Simulation summary

| formula | symmetry | case | method | volume [Å³/atom] |
|---|---|---|---|---|
| trigonal Sc$_5$YN$_6$ | P$\bar{3}$m1 | - | BEEF-vdW | 12.1 |
| tetragonal Au$_2$TiHf | P4mm | pressure: 7.5 GPa | mBEEF | 16.8 |